{"compound": "initially bare Cu(111), then modified (added O: 9.1 per nm²)", "system": "recoil ejection of CuO from the surface, kick along the outward normal to the group CuO as a whole with ligands that it shared with its neighbours, which has 6 Cu-Cu, 1 Cu-O and 2 O-Cu bonds to the surface and whose Cu lies 0.75 Å below the highest atom, 0.66 nm² cell at 0 K, one trajectory after a recoil of 11.09 eV", "method": "r2SCAN molecular dynamics", "remark": "may be off, as the trajectory didn't conserve energy well", "sum of the sphere-projected local magnetic moments on the CuO at 10.03 fs [Bohr magnetons]": 0.00, "sum of the sphere-projected local magnetic moments on the CuO at 21.1 fs [Bohr magnetons]": 0.00, "sum of the sphere-projected local magnetic moments on the CuO at 32.97 fs [Bohr magnetons]": 0.64, "sum of the sphere-projected local magnetic moments on the CuO at 48.4 fs [Bohr magnetons]": 0.75, "sum of the sphere-projected local magnetic moments on the CuO at 63.94 fs [Bohr magnetons]": 0.78, "sum of the sphere-projected local magnetic moments on the CuO at 81.58 fs [Bohr magnetons]": 0.79}